formula	system	method	remark	NQCC C_Q for ¹⁷O [MHz]	EFG tensor asymmetry
a-InGaZnO₄ (low density, 4.75 g/cc)	O atom (bonded to 2 Ga and 1 Zn; 2.83 Å from the defect) at interstitial H (charge -1; as H on metal; nearest metals In at 1.8 Å, Ga at 2.8 Å, In at 3.1 Å, In at 3.1 Å and Zn at 3.2 Å)	r2SCAN	such values missed their lab check; a learned potential made the glass; usually not the lowest form at this charge	5.49	0.62